DFT results

Cmcm ScGe(111) on Fm-3m Cu(100), fit 3; r2SCAN+rVV10; work of separation: 2.41 J m⁻²; d_min (film–substrate): 2.32 angstrom; work function of ScGe minus that of Cu: -0.337 eV